{"compound": "Co₃Cu", "space_group": "R3̄m", "method": "DFT-r2SCAN", "μ_0M_s [T]": 1.44, "spin polarization at the Fermi level [%]": -62}